First-principles data

Task: estimate the r2SCAN ΔSCF on r2SCAN+rVV10 geometries result for a surface Ti atom (bonded to 2 F and 4 O, and to O of the adsorbate; 1.5 Å below the adsorbate-free surface's top heavy atom) beside intact adsorbed MeOH on fluorine-terminated anatase TiO$_{2}$(101) with 5.2 terminal and 5.2 bridging F atoms per square nanometre (coverage 0.86 per nm²) (remark: its lab check passed, but had no case like this; its calibration, in a metal, may not carry over; functionals disagree widely; less sure for a transition metal in a compound).
Answer: core-level Ti 2p3/2 binding energy (from the vacuum level of the adsorbate-free surface, calibrated to one measured line) 465.87 eV